the bcc molybdenum (001) junction containing 6.7 carbon atoms per square nanometre at the interface (listed from the bottom up, close-packed rows parallel) was studied in r²SCAN (remark: this method missed its lab check; an idealized interface; a lower electronic state may exist; it has moments that may be an artifact), where its W$_{sep}$ at the weakest cut equals 4.49 J/m2. Within RPBE, the Σ27 (115)[1-10] symmetric tilt grain boundary in bcc Ta (remark: not checked against measurements; may depend on the cell's size) is found to have a work of separation, W$_{sep}$ of 3.70 J/m2.